First-principles data

Y replacing Cd in Cd1 Mg4 Te5 (#156) was studied in r²SCAN+rVV10, against HSE06's band edges, where its defect's donor level, below the conduction-band bottom equals 0.20 eV, its defect's acceptor level, above the valence-band top equals 2.30 eV and its defect's deepest level, from the nearer band edge equals 0.20 eV.
Within r²SCAN, against HSE06's band edges, a Cl interstitial defect in Cd4 S3 Se1 (#31) is found to have a defect's donor level, below the conduction-band bottom of 1.02 eV, a defect's acceptor level, above the valence-band top of 1.06 eV and a defect's deepest level, from the nearer band edge of 0.98 eV.
Within r²SCAN+rVV10, against HSE06's band edges, Mo on the Zr site in zirconium molybdate (#12) is found to have a defect's donor level, below the conduction-band bottom of 1.38 eV, a defect's acceptor level, above the valence-band top of 3.31 eV and a defect's deepest level, from the nearer band edge of 1.74 eV.
Sn replacing S in molybdenum disulfide (#194) was studied in r²SCAN+rVV10, against HSE06's band edges (remark: relaxed again to a volume 9% larger than its try's), where its defect's donor level, below the conduction-band bottom equals 1.33 eV, its defect's acceptor level, above the valence-band top equals 0.67 eV and its defect's deepest level, from the nearer band edge equals 0.67 eV.
Ge replacing S in Cd3 Hg1 S4 (#215) was studied in r²SCAN+rVV10, against HSE06's band edges, where its defect's donor level, below the conduction-band bottom equals 0.57 eV, its defect's acceptor level, above the valence-band top equals 1.38 eV, its defect's deepest level, from the nearer band edge equals 0.74 eV, its peak of the defect's emission equals 0.00 eV and its defect's classical barrier to capture equals 0.01 eV.
A substitutional Se atom in open-framework silicon (Si24) was studied in r²SCAN, against HSE06's band edges, where its defect's donor level, below the conduction-band bottom equals 0.36 eV and its defect's deepest level, from the nearer band edge equals 0.36 eV.
An Ag interstitial defect in cobalt antimony sulfide (#198) was studied in a hydrogen-like model (on r²SCAN's band mass) (remark: a hydrogen-like estimate), where its defect's donor level, below the conduction-band bottom equals 0.06 eV.
Sb replacing S in zinc-blende beryllium sulfide was studied in r²SCAN, against HSE06's band edges, where its defect's donor level, below the conduction-band bottom equals 2.72 eV, its defect's acceptor level, above the valence-band top equals 2.28 eV and its defect's deepest level, from the nearer band edge equals 1.81 eV.
Within a hydrogen-like model (on r²SCAN's band mass), a Li interstitial defect in Nb1 O4 Sn1 (#8) (remark: a hydrogen-like estimate) is found to have a defect's donor level, below the conduction-band bottom of 0.01 eV and a defect's deepest level, from the nearer band edge of 0.01 eV.
A Mg interstitial defect in Al4 Ge1 O8 (#12) was studied in r²SCAN, against HSE06's band edges, where its defect's donor level, below the conduction-band bottom equals 1.27 eV and its defect's deepest level, from the nearer band edge equals 1.27 eV.
Within r²SCAN+rVV10, against HSE06's band edges, Mn on In's site in BaIn2Se4 (Fddd) is found to have a defect's donor level, below the conduction-band bottom of 2.24 eV, a defect's acceptor level, above the valence-band top of 1.00 eV and a defect's deepest level, from the nearer band edge of 1.00 eV.
Within r²SCAN, against HSE06's band edges, a Ni interstitial defect in Mg2 O8 Ti3 (#186) is found to have a defect's donor level, below the conduction-band bottom of 0.76 eV and a defect's deepest level, from the nearer band edge of 1.73 eV.
A Ni interstitial defect in As4 Be1 Cd1 Ge2 (#82) was studied in r²SCAN, against HSE06's band edges, where its defect's donor level, below the conduction-band bottom equals 0.83 eV and its defect's deepest level, from the nearer band edge equals 0.19 eV.
Within r²SCAN, against HSE06's band edges, Si on Se's site in Zn8Se7S (F-43m) is found to have a defect's donor level, below the conduction-band bottom of 1.80 eV, a defect's acceptor level, above the valence-band top of 1.26 eV and a defect's deepest level, from the nearer band edge of 1.21 eV.
Within r²SCAN, against HSE06's band edges, Li replacing Sc in monoclinic scandium oxide is found to have a defect's donor level, below the conduction-band bottom of 4.29 eV, a defect's acceptor level, above the valence-band top of 1.06 eV and a defect's deepest level, from the nearer band edge of 1.09 eV.
Within a hydrogen-like model (on r²SCAN+rVV10's band mass), interstitial I in MgIn2SnAs4 (I-42m) (remark: a hydrogen-like estimate) is found to have a defect's donor level, below the conduction-band bottom of 0.01 eV and a defect's deepest level, from the nearer band edge of 0.01 eV.
Within a hydrogen-like model (on r²SCAN's band mass), a Mg interstitial defect in Ca2 O3 Sr1 (#164) (remark: a hydrogen-like estimate) is found to have a defect's donor level, below the conduction-band bottom of 0.03 eV and a defect's deepest level, from the nearer band edge of 0.13 eV.
Within a hydrogen-like model (on r²SCAN's band mass), a Na interstitial defect in In4 Se4 Sn1 (#205) (remark: a hydrogen-like estimate) is found to have a defect's donor level, below the conduction-band bottom of 0.01 eV and a defect's deepest level, from the nearer band edge of 0.01 eV.
Within r²SCAN, against HSE06's band edges, a N interstitial defect in Hg1 Mg1 S4 Zn2 (#121) is found to have a defect's donor level, below the conduction-band bottom of 1.57 eV, a defect's acceptor level, above the valence-band top of 2.33 eV and a defect's deepest level, from the nearer band edge of 1.11 eV.
A Li interstitial defect in platinum disulfide (#164) was studied in a hydrogen-like model (on r²SCAN+rVV10's band mass) (remark: a hydrogen-like estimate), where its defect's donor level, below the conduction-band bottom equals 0.02 eV and its defect's deepest level, from the nearer band edge equals 0.02 eV.
Within r²SCAN+rVV10, against HSE06's band edges, Cr on In's site in zinc-blende InP (F-43m) is found to have a defect's donor level, below the conduction-band bottom of 0.99 eV, a defect's acceptor level, above the valence-band top of 1.06 eV, a defect's deepest level, from the nearer band edge of 0.43 eV, a peak of the defect's emission of 0.74 eV and a defect's classical barrier to capture of 0.56 eV.
Within r²SCAN, against HSE06's band edges, Sb replacing Te in Ag2 Cd1 S3 Si1 Te1 (#8) is found to have a defect's donor level, below the conduction-band bottom of 1.40 eV, a defect's deepest level, from the nearer band edge of 0.56 eV, a defect's acceptor level, above the valence-band top of 0.93 eV, a defect's classical barrier to capture of 0.54 eV and a peak energy of the acceptor's emission of 0.71 eV.
Within r²SCAN, against HSE06's band edges, a F interstitial defect in magnesium dimolybdate (#14) is found to have a defect's donor level, below the conduction-band bottom of 3.85 eV, a defect's acceptor level, above the valence-band top of 1.92 eV and a defect's deepest level, from the nearer band edge of 1.92 eV.
Ge replacing S in realgar (tetraarsenic tetrasulfide) was studied in r²SCAN+rVV10, against HSE06's band edges, where its defect's donor level, below the conduction-band bottom equals 1.76 eV, its defect's acceptor level, above the valence-band top equals 2.19 eV and its defect's deepest level, from the nearer band edge equals 0.78 eV.